Calculated properties

DFT (PBE) predicts that hexagonal BaAl2 in P6/mmm, no. 191 has an energy of formation of -0.2 eV/atom. VASP (PBEsol) gives Cu3Au-type Rh3Ta at Ta richness 0.8 a mean surface energy of 2.82 J/m², a spread of the work function of 402 meV and a mean surface stress of 2.01 N/m. r2SCAN meta-GGA predicts that tetragonal LiEr2Ni2 in P4/mbm, no. 127 has a density of 8.07 g/cm³ and a states at Fermi level of 0.555 per eV per atom. r2SCAN meta-GGA gives hexagonal CeRh6Si4 in P-6m2, no. 187 (remark: the magnetic order is undecided) a net moment of 0.0 μB/atom. r²SCAN+rVV10 predicts that orthorhombic Ca2MgAs2 in Cmc21, no. 36 has a net moment of 0.0 μB/atom. r²SCAN+rVV10 predicts that the (10-10) surface of Ba3MgS3Cl2 in P63/mcm has a surface energy of 0.5 J/m2. r²SCAN+U predicts that trigonal MnV2O7 in P312, no. 149 has a largest atomic moment of 2.58 μB, a magnetisation of 0.00 T and a lead of parallel spins over the best other order of -0.5 meV per magnetic atom. r2SCAN meta-GGA predicts that Rb2CdO2 in Pbcn has a density of 4.94 g/cm³, an energy above competing phases of -23 meV/atom and a cohesive energy of 2.90 eV/atom. r2SCAN meta-GGA predicts that Ba3SiO5 in I4/mcm has a static permittivity that screens a point charge of 22.7. r²SCAN+rVV10 gives Li2CdCl4 in R-3m a volume of 23 Å³/atom. r2SCAN meta-GGA gives a He interstitial in tetragonal Zr2Ru2PtGe2 in P-4m2, no. 115 a binding energy of one added He atom of -0.99 eV, a volume that one added He atom takes up of 4.5 Å³ and a change of the cell's net moment with one He atom added of 0.00 μB. r2SCAN meta-GGA gives monoclinic HfNF in P21/m, no. 11 a shear modulus of 67 GPa and a Young's modulus of 177 GPa.